Computed values

silver copper oxide (Ag3Cu5O4) (No. 12), temperature: 600, bands: hse06, carriers: electrons, doping: 19 by phonons at Γ and the response to a field (r2SCAN+U) -> relative permittivity εr (static, AMSET input) 8.6, effective polar optical phonon energy 18 meV
CO2 (P42/mnm), temperature: 300, bands: hse06, carriers: electrons, doping: 19 by phonons at Γ and the response to a field (r2SCAN) -> relative permittivity εr (static, AMSET input) 2.1, effective polar optical phonon energy 52 meV
barium zinc arsenide (BaZn2As2) (No. 164), temperature: 600, bands: hse06, carriers: electrons, doping: 19 by phonons at Γ and the response to a field (r2SCAN) -> relative permittivity εr (static, AMSET input) 20.8, effective polar optical phonon energy 24 meV
CdZnSbAs (Pca21) by phonons at Γ and the response to a field (r2SCAN) -> relative permittivity εr (static, AMSET input) 28.9, effective polar optical phonon energy 15 meV
cadmium zinc antimonide (CdZnSb2) (No. 19), temperature: 300, bands: hse06, carriers: electrons, doping: 19 by phonons at Γ and the response to a field (r2SCAN+rVV10) -> relative permittivity εr (static, AMSET input) 29.4, effective polar optical phonon energy 12 meV
cesium palladium carbide (Cs2PdC2) (No. 164), temperature: 600, bands: hse06, carriers: electrons, doping: 19 by phonons at Γ and the response to a field (r2SCAN+rVV10) -> relative permittivity εr (static, AMSET input) 13.3, effective polar optical phonon energy 12 meV
silver indium aluminum telluride (Ag2InAlTe4) (No. 82), temperature: 600, bands: hse06, carriers: holes, doping: 19 by phonons at Γ and the response to a field (r2SCAN) -> relative permittivity εr (static, AMSET input) 10.8, effective polar optical phonon energy 21 meV
InAl3Sb4 (I-42m), temperature: 600, bands: hse06, carriers: electrons, doping: 19 by phonons at Γ and the response to a field (r2SCAN) -> relative permittivity εr (static, AMSET input) 12.7, effective polar optical phonon energy 30 meV
YScTe2Se2 (P21/c), temperature: 600, bands: hse06, carriers: electrons, doping: 19 by phonons at Γ and the response to a field (r2SCAN) -> relative permittivity εr (static, AMSET input) 27.5, effective polar optical phonon energy 23 meV
CuScOSe (No. 129), temperature: 600, bands: hse06, carriers: holes, doping: 21 by phonons at Γ and the response to a field (r2SCAN) -> relative permittivity εr (static, AMSET input) 34.4, effective polar optical phonon energy 31 meV
BaGe2P2 (No. 105), temperature: 300, bands: hse06, carriers: holes, doping: 19 by phonons at Γ and the response to a field (r2SCAN+rVV10) -> relative permittivity εr (static, AMSET input) 17.9, effective polar optical phonon energy 21 meV
Se8S (No. 5) by phonons at Γ and the response to a field (r2SCAN+rVV10) -> relative permittivity εr (static, AMSET input) 10.7, effective polar optical phonon energy 18 meV